Ba2H3NO6 (P-62m), neutral Vac_H center, 24-atom cell, from the pure elements by MACE-MPA-0 (machine-learned potential) -> formation energy 2.83 eV
HfTaCN (R3m), neutral Vac_N center, 28-atom cell, from the pure elements by PBEsol -> formation energy 2.59 eV
YRh3C (Pm-3m), neutral Vac_Y center, 40-atom cell, from the pure elements by PBE (remark: doubtful: it includes the strain energy of another functional's geometry) -> formation energy 4.27 eV
YScAlN3 (P3m1), neutral Vac_N center (next to 3 Al and 3 Y), 24-atom cell, from the pure elements by r2SCAN (remark: doubtful: it includes the strain energy of another functional's geometry) -> formation energy 3.78 eV
Hf2CN (P4/mmm), neutral Vac_N center, 32-atom cell, from the pure elements by PBE -> formation energy 3.64 eV
ZrSSe (P3m1), neutral Vac_Se center, 27-atom cell, from the pure elements by rev-vdW-DF2 -> formation energy 2.96 eV
CuAuSn (I4/mmm), neutral Au-on-Cu antisite, 30-atom cell, from the pure elements by LDA (remark: doubtful: it includes the strain energy of another functional's geometry) -> formation energy 0.06 eV
Al2NP (R3m), neutral H_i center, 28-atom cell, from the pure elements by vdW-DF-C09 (remark: doubtful: it includes the strain energy of another functional's geometry) -> formation energy 0.98 eV
cubic GaP, neutral Ga_i center, 32-atom cell, P-rich by PBE -> formation energy 4.62 eV
Ge3C (P3m1), neutral Ge vacancy (site 4 of 6), 32-atom cell, Ge-rich by PET-OMAD-S (machine-learned potential) -> formation energy 0.08 eV
WMoSe4 (P-3m1), neutral Se-on-Mo antisite, 36-atom cell, from the pure elements by PBE+D3(BJ) (remark: doubtful) -> formation energy 4.89 eV
Mo6PtAl (Pm-3), neutral Al_Pt center, 32-atom cell, from the pure elements by PBEsol -> formation energy 0.09 eV
ordered Sc0.75In0.25N (I4/mmm), neutral In_Sc center (site 2 of 2), 32-atom cell, from the pure elements by LDA (remark: doubtful: it includes the strain energy of another functional's geometry) -> formation energy 4.95 eV
ZnGeAs2 (R3m), neutral Li_i center, 28-atom cell, from the pure elements by PBE (remark: doubtful: it includes the strain energy of another functional's geometry) -> formation energy -0.62 eV
MgCd2PAs (P3m1), neutral Vac_Mg center, 30-atom cell, from the pure elements by LDA (remark: doubtful: it includes the strain energy of another functional's geometry) -> formation energy 2.12 eV
SnSi4CGe4 (Cm), neutral Vac_Ge center (site 4 of 4), 30-atom cell, from the pure elements by SevenNet-0 (machine-learned potential) -> formation energy 1.28 eV
LaP5 (P21/m), neutral La vacancy, 36-atom cell, La-rich by PBEsol -> formation energy 5.12 eV
CaZn5O6 (P3m1), neutral Zn vacancy (site 4 of 5), 36-atom cell, from the pure elements by r²SCAN+D3(BJ)-ATM (remark: doubtful: it includes the strain energy of another functional's geometry) -> formation energy 6.08 eV
Hf2TiC3 (P-3m1), neutral Ti vacancy, 24-atom cell, from the pure elements by PBEsol -> formation energy 9.35 eV
Hf2ZrTiO8 (Pm), neutral O vacancy (site 6 of 8), 24-atom cell, from the pure elements by MACE-MPA-0 (machine-learned potential) -> formation energy 5.86 eV
ordered In0.25Ga0.25Al0.5N (Cm), neutral Vac_N center (site 8 of 8), 32-atom cell, from the pure elements by SevenNet-0+D3(BJ) (machine-learned potential) -> formation energy 3.21 eV
Ni2B (I4/mcm), neutral Vac_Ni center, 24-atom cell, B-rich by PBE -> formation energy 1.15 eV
C15 NbCo2, neutral Co_Nb center, 24-atom cell, Nb-rich by PET-OMat-S (machine-learned potential) -> formation energy 0.83 eV
Ti3Al5 (Pmmm), neutral Vac_Al center (site 3 of 4), 32-atom cell, Al-rich by MACE-MPA-0 (machine-learned potential) -> formation energy 1.64 eV
Y3Si2F (P-4m2), neutral Y vacancy (16-fold site), 24-atom cell, from the pure elements by LDA (remark: doubtful: it includes the strain energy of another functional's geometry) -> formation energy 2.72 eV
HfVH4 (R-3m), neutral Va_H center (10-fold site), 24-atom cell, from the pure elements by MACE-MPA-0 (machine-learned potential) -> formation energy 0.63 eV
TaNbO5 (P2/m), neutral Ta vacancy, 28-atom cell, from the pure elements by PBEsol (remark: doubtful) -> formation energy 18.43 eV
Pt3SSe5 (P3m1), neutral Pt_S center, 36-atom cell, from the pure elements by optB88-vdW (remark: doubtful: it includes the strain energy of another functional's geometry) -> formation energy 1.00 eV
ordered Ge1.5Si1.5N4 (P-6), neutral Vac_Ge center, 42-atom cell, from the pure elements by PBEsol -> formation energy 9.38 eV
6H-SiC (P63mc), neutral C_Si center (site 1 of 3), 48-atom cell, C-rich by r2SCAN (remark: doubtful: it includes the strain energy of another functional's geometry) -> formation energy 3.43 eV
PtSeTe (P3m1), neutral Se_Pt center, 27-atom cell, from the pure elements by MACE-MPA-0 (machine-learned potential) -> formation energy 1.40 eV
WO3 (P-1), neutral Vac_W center (site 3 of 4), 32-atom cell, O-rich by PBE -> formation energy 3.04 eV